Simulation summary

Pd6ZnBi (P4/mmm)
functional: DFT-HSE06
DOS within ~0.4 eV of E$_{F}$: 0.513 states/eV per atom

auricupride (AuCu$_{3}$), tantalum replacing copper, 1 of 24 replaced
functional: r2SCAN+SOC
DOS within ~0.4 eV of E$_{F}$: 0.367 states/eV per atom

In$_{4}$Ga$_{3}$AlSe$_{8}$ (P$\bar{4}$2m)
functional: DFT-r2SCAN
DOS within ~0.4 eV of E$_{F}$: 0.118 states/eV per atom

Hf4AlC3 (P63/mmc), N substituting for C (site 1 of 2), 16.7% N
functional: DFT-r2SCAN
DOS within ~0.4 eV of E$_{F}$: 0.264 states/eV per atom

A15 Mo3Pt (Pm-3n), Pd substituting for Pt, 1 in 8
functional: DFT-r2SCAN
DOS within ~0.4 eV of E$_{F}$: 0.972 states/eV per atom

Ti$_{2}$FeIn (P$\bar{1}$)
functional: BEEF-vdW
DOS within ~0.4 eV of E$_{F}$: 0.864 states/eV per atom

CoCu$_{6}$Al (P4/mmm), neutral vacancy on the aluminum sublattice, cell size N$_{atoms}$ = 32
functional: HISS
DOS within ~0.4 eV of E$_{F}$: 0.221 states/eV per atom
total magnetization of the cell: 0.000 Bohr magnetons
maximum site-projected spin moment: 1.986 Bohr magnetons

Ta3MoGa2C2 (P3m1), Pb substituting for Ga (next to 6 Ga and 6 Ta), 1 in 8
functional: DFT-HSE06
DOS within ~0.4 eV of E$_{F}$: 0.335 states/eV per atom

Cu2BiO4 (C2/c), Pb substituting for Bi, 1 in 4
functional: DFT-HSE06
DOS within ~0.4 eV of E$_{F}$: 0.072 states/eV per atom
DOS spin polarization near E$_{F}$: 89.27 %
total magnetization of the cell: 3 Bohr magnetons
maximum site-projected spin moment: 0.711 Bohr magnetons

Mn$_{2}$Co$_{2}$Ni$_{5}$ (C2/m)
functional: DFT (LDA)
DOS within ~0.4 eV of E$_{F}$: 1.478 states/eV per atom
DOS spin polarization near E$_{F}$: -15.57 %
maximum site-projected spin moment: 2.834 Bohr magnetons

CaAu$_{2}$Ge$_{2}$ (I4/mmm), arsenic replacing germanium, 1 of 10 replaced
functional: vdW-DF3-opt2
DOS within ~0.4 eV of E$_{F}$: 0.309 states/eV per atom

Rh$_{8}$PbGe$_{5}$Si$_{2}$ (P1), intermediate pair
functional: DFT-r2SCAN
DOS within ~0.4 eV of E$_{F}$: 0.412 states/eV per atom